amorphous InGaO_x (In/Ga = 3/1), In atom (bonded to 5 O and 1 H; to 6 O without the defect; 2.06 Å from the defect) at an O vacancy holding one H (charge +1; as H on metal; the missing O was bonded to 1 In and 2 Ga; nearest metals Ga at 1.8 Å, Ga at 2.2 Å, In at 2.3 Å, In at 3.2 Å and Ga at 3.2 Å) / r²SCAN (remark: not checked against measurements; a learned potential made the glass; without the cell's charged background, about 0.2 eV higher per unit of positive charge; with the core hole its sign may differ) / initial-state contribution to the In 1s binding energy shift from the average over In atoms in the defect-free film -0.16 eV / initial-state contribution to the In 1s binding energy shift, referenced to the same atom with no defect present 0.37 eV
amorphous InGaZnO4 of low density (4.75 g/cm³), In atom (bonded to 5 O; 3.93 Å from the defect) at interstitial H (charge +1; as a hydroxyl; nearest metals In at 2.7 Å, In at 2.8 Å, Zn at 2.9 Å, In at 3.2 Å and In at 3.6 Å) / r²SCAN (remark: not checked against measurements; a learned potential made the glass; includes a lasting rearrangement of the glass; without the cell's charged background, about 0.2 eV higher per unit of positive charge; with the core hole its sign may differ) / initial-state contribution to the In 1s binding energy shift from the average over In atoms in the defect-free film -0.28 eV / initial-state contribution to the In 1s binding energy shift, referenced to the same atom with no defect present 0.05 eV